DFT results

According to DFT-HSE06, a Ru atom occupying an In lattice site (Ru_In) (site 3 of 4) in In4AlP4As (Imm2) (1 in every 20 substituted) has a theoretical highest occupied to lowest unoccupied eigenvalue gap of 0.697 eV, a net spin magnetisation per cell of 1 μ_B and a maximum spin magnetic moment on a single atom of 0.484 μ_B.
According to DFT-PBEsol, a Se atom occupying an As lattice site (Se_As) (site 3 of 3) in Al7N2As5 (Cm) (1 in every 10 substituted) (remark: doubtful: it relaxed to a cell whose proportions differ from the given one's by over 8%) has a theoretical highest occupied to lowest unoccupied eigenvalue gap of 0.000 eV.
According to DD-r2SCANH, a Cu atom occupying an In lattice site (Cu_In) (site 1 of 2) in monoclinic indium vanadate (C2/m) (1 in every 4 substituted) has a theoretical highest occupied to lowest unoccupied eigenvalue gap of 2.945 eV, a net spin magnetisation per cell of 2 μ_B and a maximum spin magnetic moment on a single atom of 1.196 μ_B.
At the DFT (LDA) level, a neutral missing Ge atom (v_Ge) (site 3 of 3) in orthorhombic strontium digermanide (cell size N_atoms = 24) shows a theoretical highest occupied to lowest unoccupied eigenvalue gap of 0.019 eV.